Compound, Symmetry, Theory, Average distance from Hf to its 8 nearest neighbors [Å]
Mg3Hf2ZrIr3Al3, Imm2, HSE06, 2.765